DFT results

Compound & Space group & System & Functional & Remark & ⁶⁷Zn isotropic hyperfine interaction A_iso [MHz] & Axial component (A∥ − A_iso)/2 of the ⁶⁷Zn hyperfine tensor [MHz] \\
\hline
wurtzite ZnO & P63mc & vacancy of O next to a vacancy of Zn, charge +2, spin 1, about Cs symmetry, nucleus: Zn with 4 O at 1.90 to 2.00 Å, 4.69 Å from the atom with the most spin & hybrid DFT (HSE06) & the isotropic part lacks core polarization & -1.94 & 0.20 \\